formula  system  theory  remark  mean initial-state O 1s binding-energy shift (relative to the same atoms without the defect) [eV]
low-density amorphous InGaZnO4 (5.24 g/cm³)  10 O atoms (those within 4 Å of the defect) at an O vacancy (charge +2; the missing O was bonded to 2 Ga and 1 Zn; nearest metals Zn at 1.7 Å, Ga at 2.6 Å, Ga at 2.8 Å, Ga at 3.6 Å and Ga at 3.7 Å)  DFT-r2SCAN  not checked against measurements; a learned potential made the glass; includes a lasting rearrangement of the glass; without the cell's charged background, about 0.2 eV higher per unit of positive charge  0.15